DFT results

crystal	space group	system	functional	result
Ta₃S₂	No. 39	neutral vacancy on the Ta sublattice, under tantalum-rich conditions, 8d position at fractional coordinates 0.1, 0.11, 0.25	r²SCAN	formation energy before geometry optimization 5.13 eV; ΔM_net 0.0 Bohr magnetons
YB	Pnma	(101) surface, ending in 2 Y over Y	r²SCAN	work function Φ 2.67 eV